First-principles data

single fluorine atom on the (100) face of gold / PBEsol (remark: the same calculation in r2SCAN+rVV10 missed its lab check on barriers) / Ed (hopping, easiest direction) 0.161 eV
isolated Co adatom on Cu(110) under 3% biaxial tensile strain / PBEsol (remark: not checked against measurements; the adatom is metastable, as it's lower once it enters or rearranges the surface) / Ed (hopping, easiest direction) 0.315 eV / Ed (hopping, second easiest direction) 1.566 eV / exchange diffusion barrier with a surface atom 0.374 eV
a single H adatom on monolayer WS2 / HSE06//r2SCAN+rVV10 (remark: the same calculation in r2SCAN+rVV10 missed its lab check on barriers) / Ed (hopping, easiest direction) 0.410 eV
a single P adatom on monolayer WSe2 / rev-vdW-DF2 (remark: the same calculation in r2SCAN+rVV10 missed its lab check on barriers; the search for paths was incomplete; a saddle lies slightly off the traced path; assumes that the spin changes freely along the path) / Ed (hopping, easiest direction) 0.287 eV
single Mg atom adsorbed on TiN(111) with a monolayer of NH in the positions the next N layer would occupy / RPBE (remark: the same calculation in r2SCAN+rVV10 missed its lab check on barriers; an idealized termination) / Ed (hopping, easiest direction) 0.540 eV
single Mo adatom on Al(111) with 0.25 ML Mg substituted into the top layer / RPBE (remark: not checked against measurements; the adatom is metastable, as it's lower once it enters or rearranges the surface; functionals disagree on its spin; the added element's arrangement is assumed) / Ed (hopping, easiest direction) 0.659 eV / exchange diffusion barrier with a surface atom 0.365 eV
a single Ga adatom on monolayer 1T-PtS2 / r2SCAN+rVV10 (remark: this method missed its lab check on barriers; may depend on the cell and k-mesh) / Ed (hopping, easiest direction) 0.124 eV
single sodium atom on the (100) face of palladium / PBEsol (remark: the same calculation in r2SCAN+rVV10 missed its lab check on barriers) / Ed (hopping, easiest direction) 0.147 eV